Computed values

Ag3Cu2Al2 [R3m], (11-20) surface, 7.0 Å film / DFT (LDA) (remark: doubtful: it includes the strain energy of another functional's geometry) / surface energy per unit area 1.28 J m-2
monoclinic TiNbCN(110) slab [C2/m], 7.8-Å-thick slab / DFT (PBEsol) / surface energy per unit area 2.51 J m-2
hexagonal HfZrN₂(11-20) slab [P6₃/mmc], 7.9-Å-thick slab / DFT (PBEsol) / surface energy per unit area 2.85 J m-2
trigonal RbGeSbBr₆(11-20) slab [P312], 3.6-Å-thick slab / hybrid DFT (HSE06) (remark: doubtful: it includes the strain energy of another functional's geometry) / surface energy per unit area 0.12 J m-2
monoclinic PdAu₄In(100) slab [C2/m], 13.0-Å-thick slab / hybrid DFT (HSE06) (remark: doubtful: it includes the strain energy of another functional's geometry) / surface energy per unit area 0.99 J m-2
tetragonal Sc₂TiNbGe₂(001) slab [P-4m2], 22.0-Å-thick slab / r2SCAN+SOC / surface energy per unit area 1.01 J m-2
orthorhombic Pd₃Au₄(010) slab [Immm], 7.9-Å-thick slab / MACE-MPA-0 (machine-learned potential) / surface energy per unit area 1.28 J m-2
V2IrTe6 [C2/m], (110) surface, 7.7 Å film / DFT (PBEsol) / surface energy per unit area 0.89 J m-2
orthorhombic Ta₂Au(100) slab [Fmmm], 9.1-Å-thick slab / hybrid DFT (HSE06) (remark: doubtful: it includes the strain energy of another functional's geometry) / surface energy per unit area 2.47 J m-2
FePt2 [I4/mmm], (101) surface, 13.2 Å film / HSEsol (remark: doubtful: it includes the strain energy of another functional's geometry) / surface energy per unit area 2.19 J m-2
WTiO4 [P21212], (100) surface, 7.0 Å film / DFT (PBEsol) / surface energy per unit area 1.39 J m-2
rhombohedral Ca₂LuSbO₆(11-20) slab [R-3], 11.4-Å-thick slab / DFT (r2SCAN) / surface energy per unit area 1.35 J m-2
orthorhombic BaZnIn₄(110) slab [Cmcm], 13.5-Å-thick slab / DFT (PBEsol) / surface energy per unit area 0.62 J m-2
orthorhombic Mg₂ZnO₃(100) slab [Cmc2₁], 9.8-Å-thick slab / hybrid DFT (HSE06) / surface energy per unit area 1.44 J m-2
tetragonal Ni₂CuAl(100) slab [I-4m2], 3.6-Å-thick slab / DFT (r2SCAN) / surface energy per unit area 2.13 J m-2
CaMg5Ga2 [Immm], (100) surface, 10.1 Å film / BLYP (remark: doubtful: it includes the strain energy of another functional's geometry) / surface energy per unit area 0.60 J m-2
orthorhombic PdCrO₄(100) slab [Cmmm], 9.4-Å-thick slab / PET-OMat-S (machine-learned potential) / surface energy per unit area 0.79 J m-2
tetragonal Nb₈Ni(100) slab [I4/mmm], 14.3-Å-thick slab / BEEF-vdW (remark: doubtful: it includes the strain energy of another functional's geometry) / surface energy per unit area 2.65 J m-2
hexagonal Ru₇Co(11-20) slab [P-6m2], 5.4-Å-thick slab / MACE-MPA-0 (machine-learned potential) / surface energy per unit area 2.96 J m-2
trigonal TiNiAl₂(11-20) slab [P3m1], 5.6-Å-thick slab / BEEF-vdW (remark: doubtful: it includes the strain energy of another functional's geometry) / surface energy per unit area 1.53 J m-2
BaPtAl2 [Cmcm], (001) surface, 14.6 Å film / PET-OMAD-S (machine-learned potential) / surface energy per unit area 0.97 J m-2
orthorhombic Sc₃Ir₂Co(010) slab [Cmmm], 6.7-Å-thick slab / DFT (r2SCAN) / surface energy per unit area 2.00 J m-2
MnGaGe [I4/mmm], (001) surface, 11.5 Å film / DFT (PBEsol) / surface energy per unit area 1.33 J m-2
K2NbCl6 [P-3m1], (10-10) surface, 11.9 Å film / HISS+SOC (remark: doubtful: it includes the strain energy of another functional's geometry) / surface energy per unit area 0.09 J m-2